Computed values

## YbAu (space group Pnma)
DFT (r2SCAN) results
elastic constant (C44): 32.3 GPa
elastic constant (C55): 22.1 GPa
elastic constant (C66): 41.0 GPa

## ZrNb4 (space group C2/m)
DFT (r2SCAN) results
states at the Fermi level: 1.49 per eV per atom

## ScNi4Al (space group F-43m)
DFT (r2SCAN) results
unscreened plasma energy of free electrons: 3.70 eV
lowest plasmon: 12.87 eV
plasmonic quality −ε1/ε2 at 633 nm: 0.37
sunlight absorbed by an opaque piece: 37 %
daylight through a 10 nm film: 30 %
mean interband ε2 from 800 to 2500 nm: 52

## EuCr2As2 (space group I4/mmm)
DFT (r2SCAN) results
log moment slope with log volume: 0.28
hydrostatic bulk modulus: 60.9 GPa

## FeCoAlSi (space group Pmmm)
DFT (r2SCAN) results
reflectance (450 nm): 40 %
reflectance (550 nm): 45 %
reflectance (633 nm): 47 %
reflectance (650 nm): 47 %

## Rb3La2YTe6 (space group C2/m)
r²SCAN+rVV10 results
nearest neighbours (Y–Te): 3.12 Å
nearest neighbours (La–Te): 3.23 Å
nearest neighbours (Rb–Te): 3.61 Å

## K5AmO6 (space group C2/m)
r²SCAN shifted to the HSE06 gap results
refractive index at 589 nm (perpendicular to the ab plane): 2.02
refractive index at 589 nm (along b): 2.13
refractive index at 589 nm (along a): 2.16

## Th2CuC2 (space group I4/mmm)
DFT (r2SCAN) results
mean Bader charge (Th): 1.96 e
mean Bader charge (Cu): -0.23 e
mean Bader charge (C): -1.84 e

## BaH2S8 (space group P-1)
r²SCAN+rVV10 results
field gradient Vzz (Ba): 11.4 ×10²¹ V/m²
field gradient's asymmetry (Ba): 0.56
quadrupole coupling size (Ba): 65.1 MHz
highest NQR line (Ba): 34.2 MHz
field gradient Vzz (H): 2.00 ×10²¹ V/m²
field gradient's asymmetry (H): 0.14

## MgGeBr4 (space group C2/m)
hybrid DFT (HSE06) results
computed band gap: 3.33 eV

## Sc5MgPt6 (space group Immm)
DFT (r2SCAN) results
reflectance (450 nm): 25 %
reflectance (550 nm): 56 %
reflectance (633 nm): 68 %
reflectance (650 nm): 70 %

## Hf2TiPt4Sb4 (space group I-42m)
DFT (r2SCAN) results
electrons per atom (filled shells, Sb 5s): 1.6
band centre from the valence band top (filled shells, Sb 5s): -9.90 eV
electrons per atom (filled shells, Sb 5p): 3.6
band centre from the valence band top (filled shells, Sb 5p): -3.43 eV

## Mn4ZnGeN2 (space group P-6m2)
DFT (r2SCAN) results
states at the Fermi level: 0.41 per eV per atom

## CeCr4S8 (space group R-3m)
DFT (r2SCAN) results
magnetisation: 0.27 T

## La2NiSnO6 (space group P2_1/c)
r²SCAN+U results
elastic constant (C11): 262 GPa
elastic constant (C12): 123 GPa
elastic constant (C13): 121 GPa
elastic constant (C22): 217 GPa
elastic constant (C23): 110 GPa
elastic constant (C33): 247 GPa

## YZr2Ni9 (space group P4/mmm)
DFT (r2SCAN) results
electrons per atom (filled shells, Y 4d): 2.6
band centre from the Fermi level (filled shells, Y 4d): -2.63 eV
electrons per atom (filled shells, Zr 4d): 3.3
band centre from the Fermi level (filled shells, Zr 4d): -2.99 eV
electrons per atom (filled shells, Ni 3d): 8.9
band centre from the Fermi level (filled shells, Ni 3d): -1.75 eV